First-principles data

crystal & space group & theory & max. long-lived d moment (PM state) [μ_B] & maximum short-time (τ = 0) d-shell moment [μ_B] & QP mass enhancement \\
\hline
CoPtNi₂Ge₂ & P4mm & PBEsol+DMFT & 0.475 & 1.457 & 1.620 \\